Calculated properties

compound & space group & case & theory & remark & result \\
\hline
CHC(O)O* + O* -> CC(O)O* + OH* on Ir (100) & - & - & optB88-vdW//rev-vdW-DF2 & not checked against measurements & reaction energy at infinite separation of the adsorbed species 0.29 eV \\
corundum (alumina) & - & Ca_Al-Zn_Al, charge -1, spin 1/2, about C1 symmetry, nucleus: O with 3 Al at 1.85 to 1.97 Å, with the most spin & r2SCAN on HSE06 geometries & in a test radical the isotropic part was over 25% off the all-electron value & isotropic hyperfine parameter a for ¹⁷O -83.5 MHz; anisotropic part b of the ¹⁷O hyperfine interaction (A∥ = a_iso + 2b) -73.7 MHz \\
antiferrodistortive strontium titanate & - & Ni_Ti defect, net spin 0 μB at charge 0 and 1 μB at charge -1 & DFT-HSE06 & one charge is never the lowest (negative U); depends on the cell's size; may include a distortion of the host itself; such values missed their lab check & Franck–Condon shift dFC in charge state 0, from the geometry of charge state -1 1.13 eV; Huang–Rhys factor for lattice relaxation after the charge-state change -1 → 0, evaluated in charge state 0 25; effective phonon frequency ħΩ for charge state 0 in the 0/-1 configuration coordinate diagram 39 meV; Franck–Condon shift dFC in charge state -1, from the geometry of charge state 0 1.26 eV; Huang–Rhys factor for lattice relaxation after the charge-state change 0 → -1, evaluated in charge state -1 25; effective phonon frequency ħΩ for charge state -1 in the 0/-1 configuration coordinate diagram 44 meV \\
thermal ALD of Al3Ti on Al-terminated Al3Ti(110) from Ti(CH3)2Cp2, then Al(N(CH3)2)3, then H2 & - & doses: 10 Pa for 2 s then 100 Pa for 10 s then 100 Pa for 10 s, with 5 s purges & a mean-field microkinetic model on optB88-vdW//rev-vdW-DF2 (worse than guessing on published processes) & this model missed its lab check; the model has no sink for the precursor's carbon, so any that stays limits growth; saturation is unsure, as dense layers rebuild the surface; no growth of Al3Ti, with solid AlN favoured; that may be false, as this functional puts deposition too far uphill & net growth per cycle (GPC) of Al at 300 °C 0.0082 atoms/nm²; net growth per cycle (GPC) of Ti at 300 °C 0.00 atoms/nm² \\
clean Mo(110) & - & N atom (bonded to 2 C and Hf, and to Mo of the surface) of intact adsorbed HfCp(NMe2)3, coverage 0.89 per nm² & PBEsol ΔSCF on r2SCAN+rVV10 geometries & its lab check passed, but had no case like this; partly dissociated, with a bond stretched by over 18% & N 1s BE (vs. EF, one-point calibration to experiment) 398.65 eV \\
reaction Ru(acac)2(CO)2* → Ru(CH3C(O)CC(CH3)O)(acac)(CO)2* + H* on Al-terminated RuAl(100) precovered with 14.9 Al per nm² & - & 1.61 nm² cell, acac: acetylacetonate & RPBE//rev-vdW-DF2 & the layer is metastable; the clean surface was searched harder than the layer; it binds differently on the clean surface & transition-state energy relative to that on the clean surface, both referenced to the gas phase 2.75 eV \\
gold & Fm-3m, cubic & Mo on Au's site at the 1/2⟨110⟩ 60° dislocation, Burgers vector 1/2⟨110⟩, line along ⟨110⟩, glide plane (111), one defect per 8.7 Å of line & RPBE on PBEsol geometries & the same calculation in r2SCAN missed its lab check in other metals; relaxed with another moment than this method's; only the best place tried, as it's hardly bound or is repelled & binding energy to the dislocation (positive = attractive) -0.06 eV \\
Ge dangling bond with three O back-bonds plus an added H atom near the interface between GeO2 and Ge(111) & - & 5.9 Å into the amorphous GeO2 from interface 2 & DFT-HSE06 & one site in one model; a lower structure may be missing; not checked against measurements & Eb (>0 bound) vs. interstitial H at 4.7 Å in a-GeO2, EF = E_CBM(Ge) 1.51 eV \\